Simulation summary

Formula; Space group; Case; Method; Length of the most stretched Co–Co bond at 8.4% compressive strain [Å]; Length of the most stretched Co–Co bond at 9% compressive strain [Å]; Length of the most stretched Co–Co bond at 9.2% compressive strain [Å]; Length of the most stretched Co–Co bond at 9.5% compressive strain [Å]; Length of the most stretched Co–Co bond at 10% compressive strain [Å]
Co; P63/mmc; in compression along [10-10], other stresses relaxed; PBEsol; 2.625; 2.658; 2.672; 2.689; 2.779